With LAK on r²SCAN geometries, we obtain for a Ga atom (bonded to 4 O; 3.94 Å from the defect) at an O vacancy (charge 0; the missing O was bonded to 1 Ga and 2 Zn; nearest metals Zn at 1.5 Å, Ga at 1.7 Å, Zn at 1.9 Å, Ga at 3.2 Å and In at 3.6 Å) in amorphous InGaZnO_x (In/Ga/Zn molar ratio 1/4/1) (remark: such values missed their lab check; a learned potential made the glass; includes a lasting rearrangement of the glass) a quadrupole coupling C_Q of ⁷¹Ga of 17.5 MHz. Calculations on a Ga atom (bonded to 5 O; to 6 O without the defect; 3.77 Å from the defect) at interstitial H (charge +1; as a hydroxyl; nearest metals Ga at 2.3 Å, Ga at 2.3 Å, Ga at 2.5 Å, Ga at 3.3 Å and Ga at 3.3 Å) in amorphous Ga-Zn oxide (Ga:Zn = 5:1) with HSE06 on r²SCAN geometries (remark: such values missed their lab check; a learned potential made the glass) yield a quadrupole coupling C_Q of ⁷¹Ga of -15.1 MHz. Calculations on a Ga atom (bonded to 4 O at 1.80 to 1.93 Å) in amorphous In-Ga-Zn oxide (In:Ga:Zn = 2:3:1) (defect-free, quenched sample 6) with HSE06 on r²SCAN geometries (remark: such values missed their lab check; a learned potential made the glass) yield a quadrupole coupling C_Q of ⁷¹Ga of 29.9 MHz. With HSE06 on r²SCAN geometries, we obtain for a Ga atom (bonded to 4 O; 2.94 Å from the defect) at an O vacancy (charge +2; the missing O was bonded to 1 Ga and 2 Zn; nearest metals Zn at 2.1 Å, Zn at 2.3 Å, Ga at 2.9 Å, Zn at 3.1 Å and Zn at 3.2 Å) in amorphous In-Ga-Zn oxide (In:Ga:Zn = 1:1:4) (remark: such values missed their lab check; a learned potential made the glass) a quadrupole coupling C_Q of ⁷¹Ga of 29.2 MHz. Calculations on a Ga atom (bonded to 4 O at 1.79 to 1.93 Å) in amorphous InGaZnO_x (In/Ga/Zn molar ratio 3/2/1) (quenched sample no. 6, free of defects) with HSE06 on r²SCAN geometries (remark: such values missed their lab check; a learned potential made the glass) yield a quadrupole coupling C_Q of ⁷¹Ga of 21.8 MHz. With r²SCAN, we obtain for a Ga atom (bonded to 4 O; 2.71 Å from the defect) at interstitial H (charge +1; as a hydroxyl; nearest metals Ga at 2.4 Å, Zn at 2.4 Å, Ga at 2.7 Å, Ga at 2.7 Å and Zn at 2.9 Å) in amorphous Ga-Zn-O with Ga:Zn = 1:1 (remark: such values missed their lab check; a learned potential made the glass; includes a lasting rearrangement of the glass) a quadrupole coupling C_Q of ⁷¹Ga of 13.6 MHz and a field-gradient asymmetry η of 0.72. Calculations on a Ga atom (with a share of the trapped electrons; neighbours O at 1.85, 1.95 and 1.98 Å; nearest metal In at 2.66 Å; 2.41 Å from the defect) at interstitial H (charge -1; as a hydroxyl; nearest metals Zn at 2.4 Å, Ga at 2.4 Å, In at 2.6 Å, In at 2.8 Å and Zn at 3.0 Å) in amorphous In-Ga-Zn oxide (In:Ga:Zn = 2:1:3) with r²SCAN (remark: such values missed their lab check; a learned potential made the glass; metals trap two of the electrons, and in HSE06 such forms are almost never as stable as charge +1) yield a quadrupole coupling C_Q of ⁷¹Ga of 25.5 MHz and a field-gradient asymmetry η of 0.76. With r²SCAN, we obtain for a Ga atom (bonded to 4 O and 1 H; to 4 O without the defect; 1.76 Å from the defect) at an O vacancy holding one H (charge +1; as H on metal; the missing O was bonded to 3 Ga; nearest metals Ga at 1.8 Å, Ga at 1.9 Å, Ga at 2.2 Å, Ga at 3.6 Å and Ga at 3.8 Å) in amorphous In-Ga-O with In:Ga = 1:5 (remark: such values missed their lab check; a learned potential made the glass) a quadrupole coupling C_Q of ⁷¹Ga of -19.4 MHz and a field-gradient asymmetry η of 0.34.